Calculated properties

lone rhodium adatom at an A step on Rh(111) whose edge has silver in every second site | DFT (PBEsol) (remark: the adatom is metastable, as it's lower once it enters or rearranges the surface; the added element's arrangement is assumed) | distance to the nearest Rh atom (at the step's foot) 2.48 Å | Bader charge (at the step's foot) -0.02 e | magnitude of its Hirshfeld spin moment (at the step's foot) 0.00 μB